compound, symmetry, system, experimental value, functional, result
wurtzite SiC, -, initial structure: wurtzite, "SiC (β (cubic), F-43m): bulk modulus 224 GPa", PBE, bulk modulus B_0 214 GPa
Ti2NbVO8, Cmm2, pressure: 3 GPa, -, r2SCAN, magnetic moment per atom 0.17 μ_B/atom